{"formula": "gaseous BMe(OiPr)", "case": "name: isopropoxo(methyl)boron", "xc": "ωB97M-V//ωB97X-D3(BJ)", "remark": "not checked against measurements", "first vertical ionization energy [eV]": 7.03, "adiabatic ionization energy [eV]": 5.29, "EA (adiabatic) [eV]": 0.21, "anion vertical detachment energy [eV]": 0.49}
{"formula": "gaseous BCl2(NCO)", "case": "name: dichloro(isocyanato)borane", "xc": "CCSD(T)//ωB97X-D3(BJ)", "remark": "not checked against measurements", "first vertical ionization energy [eV]": 11.65, "adiabatic ionization energy [eV]": 11.37, "EA (adiabatic) [eV]": 0.54, "anion vertical detachment energy [eV]": 1.68}
{"formula": "gaseous Si(NCO)4", "case": "name: tetrakis(isocyanato)silane", "xc": "ωB97M-V//ωB97X-D3(BJ)", "remark": "not checked against measurements", "first vertical ionization energy [eV]": 11.33, "adiabatic ionization energy [eV]": 10.88, "EA (adiabatic) [eV]": 0.50, "anion vertical detachment energy [eV]": 2.53}
{"formula": "gaseous Zr(NEtMe)2", "case": "name: bis(ethylmethylamido)zirconium", "xc": "ωB97M-V//ωB97X-D3(BJ)", "remark": "not checked against measurements; a ground state's spin is unsure; spin-contaminated", "first vertical ionization energy [eV]": 5.54, "IP_ad (cation rearranges during geometry optimization) [eV]": 5.06, "E(neutral) − E(anion) with both at the neutral equilibrium geometry [eV]": 0.20, "EA (adiabatic) [eV]": 0.36}
{"formula": "gaseous CoCl2(NH3)", "case": "name: amminedichlorocobalt", "xc": "CCSD(T)//ωB97X-D3(BJ)", "remark": "not checked against measurements", "first vertical ionization energy [eV]": 9.47, "adiabatic ionization energy [eV]": 9.16, "E(neutral) − E(anion) with both at the neutral equilibrium geometry [eV]": 1.29, "electron affinity (adiabatic, anion in loosely held pieces) [eV]": 1.56, "vertical detachment energy of the anion (weakly bound fragments) [eV]": 2.84}
{"formula": "gaseous MoO2EtCl", "case": "name: chloro(ethyl)dioxomolybdenum", "xc": "B2GP-PLYP-D3(BJ)//ωB97X-D3(BJ)", "remark": "not checked against measurements", "first vertical ionization energy [eV]": 10.48, "adiabatic ionization energy [eV]": 9.76, "E(neutral) − E(anion) with both at the neutral equilibrium geometry [eV]": 1.17, "EA (adiabatic) [eV]": 1.91, "anion vertical detachment energy [eV]": 2.24}
{"formula": "gaseous YMeCl2", "case": "name: dichloro(methyl)yttrium", "xc": "B2GP-PLYP-D3(BJ)//ωB97X-D3(BJ)", "remark": "not checked against measurements", "first vertical ionization energy [eV]": 9.47, "adiabatic ionization energy [eV]": 8.54, "E(neutral) − E(anion) with both at the neutral equilibrium geometry [eV]": 1.09, "EA (adiabatic) [eV]": 1.24, "anion vertical detachment energy [eV]": 1.38}
{"formula": "gaseous YCl2Br", "case": "name: bromodichloroyttrium", "xc": "CCSD(T)//ωB97X-D3(BJ)", "remark": "not checked against measurements", "first vertical ionization energy [eV]": 10.97, "adiabatic ionization energy [eV]": 10.30, "E(neutral) − E(anion) with both at the neutral equilibrium geometry [eV]": 1.45, "EA (adiabatic) [eV]": 1.60, "anion vertical detachment energy [eV]": 1.73}
{"formula": "gaseous GaMeCl", "case": "name: chloro(methyl)gallium", "xc": "PBE0-D3(BJ)//ωB97X-D3(BJ)", "remark": "not checked against measurements", "first vertical ionization energy [eV]": 8.11, "adiabatic ionization energy [eV]": 6.99, "E(neutral) − E(anion) with both at the neutral equilibrium geometry [eV]": 1.29, "EA (adiabatic) [eV]": 1.78, "anion vertical detachment energy [eV]": 2.15}
{"formula": "gaseous Sn(SiH3)2", "case": "name: bis(silyl)tin", "xc": "r2SCAN-D4//ωB97X-D3(BJ)", "remark": "not checked against measurements", "first vertical ionization energy [eV]": 8.15, "IP_ad (cation rearranges during geometry optimization) [eV]": 7.30, "E(neutral) − E(anion) with both at the neutral equilibrium geometry [eV]": 1.87, "EA (adiabatic) [eV]": 2.07, "anion vertical detachment energy [eV]": 2.15}
{"formula": "gaseous MoCl5(AsH3)", "case": "name: (arsine)pentachloromolybdenum", "xc": "PBE0-D3(BJ)//ωB97X-D3(BJ)", "remark": "not checked against measurements", "first vertical ionization energy [eV]": 8.74, "adiabatic IE to a weakly bound cationic complex of fragments [eV]": 8.08, "E(neutral) − E(anion) with both at the neutral equilibrium geometry [eV]": 3.50, "EA (adiabatic) [eV]": 3.89, "anion vertical detachment energy [eV]": 4.05}
{"formula": "gaseous GeH2(PMe3)", "case": "name: dihydrido(trimethylphosphine)germanium", "xc": "CCSD(T)//ωB97X-D3(BJ)", "remark": "not checked against measurements", "first vertical ionization energy [eV]": 7.62, "adiabatic ionization energy [eV]": 6.86}
{"formula": "gaseous VS2", "case": "name: vanadium disulfide", "xc": "PBE0-D3(BJ)//ωB97X-D3(BJ)", "remark": "not checked against measurements; the double hybrid and the other functionals disagree", "first vertical ionization energy [eV]": 8.83}
{"formula": "gaseous CI", "case": "name: iodomethylidyne radical", "xc": "PBE0-D3(BJ)//ωB97X-D3(BJ)", "remark": "not checked against measurements", "first vertical ionization energy [eV]": 8.84, "E(neutral) − E(anion) with both at the neutral equilibrium geometry [eV]": 1.57, "EA (adiabatic) [eV]": 1.81, "anion vertical detachment energy [eV]": 2.06}
{"formula": "gaseous Mg(NH2)2", "case": "name: diamidomagnesium", "xc": "ωB97M-V//ωB97X-D3(BJ)", "remark": "not checked against measurements", "first vertical ionization energy [eV]": 8.79, "adiabatic ionization energy [eV]": 8.56, "EA (adiabatic) [eV]": 0.04, "anion vertical detachment energy [eV]": 0.57}
{"formula": "gaseous In(vinyl)", "case": "name: vinylindium", "xc": "B2GP-PLYP-D3(BJ)//ωB97X-D3(BJ)", "remark": "not checked against measurements", "first vertical ionization energy [eV]": 7.70, "adiabatic ionization energy [eV]": 7.48, "E(neutral) − E(anion) with both at the neutral equilibrium geometry [eV]": 0.11, "EA (adiabatic) [eV]": 0.20, "anion vertical detachment energy [eV]": 0.20}